Calculated properties

Crystal; Case; Functional; Remark; C_Q (e²qQ/h) of ⁷¹Ga [MHz]
amorphous InGaZnO₄ quenched at 3 K/ps; "Ga atom (bonded to 4 O; 2.45 Å from the defect) at interstitial H (charge -1; as a hydroxyl; nearest metals Ga at 2.4 Å, Ga at 2.5 Å, Zn at 2.5 Å, Ga at 2.8 Å and In at 2.8 Å)"; HSE06 on r²SCAN geometries; "such values missed their lab check; a learned potential made the glass; the structure isn't a minimum in HSE06; metals trap two of the electrons, and in HSE06 such forms are almost never as stable as charge +1; includes a lasting rearrangement of the glass; the sign means little, as η is near 1"; 25.3